## Sr4Se3S in P4/mmm, Se vacancy, site 1c at 0.5 0.5 0
DD-RSH-CAM results
remark: further charges may be stable
(2+/1+) CTL above the VBM: 1.93 eV
(2+/1+) CTL below the CBM: 1.86 eV
(1+/0) CTL above the VBM: 3.08 eV
(1+/0) CTL below the CBM: 0.71 eV